formula	method	remark	result
C2/m Nb6C5(110) on P21/c GeS2(001)	r2SCAN+rVV10	-	shortest interatomic distance across the interface 2.13 Å; interfacial dipole -1.85 eV
cubic RhSi(110)/cubic CdTe(110) Schottky contact	r2SCAN+rVV10 with HSE06 band edges	this method failed a lab check: a barrier's change between two metals on one substrate	n-type barrier height -0.04 eV; p-type barrier height 1.33 eV
orthorhombic PtGe2(101)/cubic ScPdSb(100) Schottky contact	r2SCAN+rVV10 with HSE06 band edges	this method failed a lab check: a barrier's change between two metals on one substrate	n-type barrier height 0.55 eV; p-type barrier height -0.15 eV
monolayer antimonene on Sc(10-10)	r2SCAN+rVV10 with HSE06 band edges	the sheet didn't stay whole; this method failed a lab check: a barrier's change between two contacts, against spectra	n-type barrier height 1.351 eV; p-type barrier height 0.118 eV
a-ZrO2 with a crystalline Os overlayer	DFT-r2SCAN	a learned potential made the glass; this method failed its lab check	effective work function 4.691 eV
W/CdSe(0001) interface	DFT-r2SCAN	-	interface energy 1.81 J/m^2
Ni(100)/MoSSe monolayer (Se side down) junction	r2SCAN+rVV10 with HSE06 band edges	this method failed a lab check: a barrier's change between two contacts, against spectra	n-type barrier height 0.936 eV; p-type barrier height 1.011 eV
TiSb/4H-SiC(000-1) interface	DFT-r2SCAN	-	interface energy 1.39 J/m^2